Computed values

CCSD(T)//ωB97X-D3(BJ) run on gas-phase dissociative ionization e⁻ + YCp → Y + Cp⁺ + 2 e⁻ (remark: not checked against measurements; a ground state's spin is unsure; an atom's spin-orbit lowering may be too small) finished: Eth (thermochemical, 0 K) = 12.65 eV
ωB97M-V//ωB97X-D3(BJ) run on gas-phase ion-pair formation e⁻ + Mo(EtCp)(CO) → Mo(CO)⁺ + EtCp⁻ + e⁻ (remark: not checked against measurements) finished: Eth (thermochemical, 0 K) = 8.60 eV
ωB97M-V//ωB97X-D3(BJ) run on gas-phase dissociative ionization e⁻ + GaMe(OiPr) → GaMe⁺ + OiPr + 2 e⁻ (remark: not checked against measurements) finished: Eth (thermochemical, 0 K) = 10.09 eV
ωB97M-V//ωB97X-D3(BJ) run on the gas-phase ion-pair formation e⁻ + Fe(CO)4(NCMe) → Fe(CO)3(NCMe)⁻ + CO⁺ + e⁻, NCMe: acetonitrile (remark: not checked against measurements; the double hybrid and the other functionals disagree) finished: Eth (thermochemical, 0 K) = 14.63 eV